{"formula": "monoclinic BiY6Sb3Se2", "sg": "C2/m", "xc": "r2SCAN+rVV10", "states at the Fermi level [per eV per atom]": 0.30}